DFT results

formula, symmetry, method, result
Na2CuSnCl6, R3, WC, N(E) within ~0.2 eV of E_F 0.198 states/eV per atom
MnFe5PtPd, Amm2, PBEsol+SOC, N(E) within ~0.2 eV of E_F 0.859 states/eV per atom; largest local magnetic moment (spin contribution) 3.218 μB; max. abs. orbital moment on a single atom 0.087 μB
calcium cadmium nitride (Ca6Cd2N), Fm-3m, PBEsol+D3(BJ), N(E) within ~0.2 eV of E_F 0.836 states/eV per atom
CoCu6, C2/m, GGA-PBEsol, N(E) within ~0.2 eV of E_F 0.583 states/eV per atom; spin polarisation of the electronic states near the Fermi level -41.72 %; largest local magnetic moment (spin contribution) 1.421 μB